We ran r²SCAN ΔSCF on r²SCAN+rVV10 geometries on a surface O atom (bonded to H, and to C of the adsorbate; accepting an H bond from O, donating an H bond to O; 0.5 Å above the adsorbate-free surface's top heavy atom) beside reacted CF2 (turned into CHF2O (with OH from the slab, on Si)) on OH-terminated α-cristobalite SiO₂(101) bearing 4.9 single Si–OH groups per square nanometer (adsorbed at a surface density of 0.61 × 10¹⁴ per cm²) (remark: its lab check passed, but had no case like this; other products may be lower) and found that its O 1s core-level binding energy (CLBE, from the surface's pre-adsorption vacuum level, aligned to one measured peak) is 539.04 eV, its O 1s CLS relative to the substrate component is 1.07 eV, its initial-state O 1s chemical shift referenced to the substrate signal is 0.66 eV and its ΔBE_final(O 1s) vs. substrate peak is 0.41 eV.